Computed values

Crystal & Symmetry & Case & Functional & RPA energy of H at the top site relative to its most stable non-top site [eV] & RPA site-preference energy of CO (top minus best other site) [eV] \\
\hline
(100)-oriented NiRh2InB surface & P4/mmm & sites: 2 & the study of adsorption in the RPA (on RPBE's orbitals and structures) & 0.35 & -0.26 \\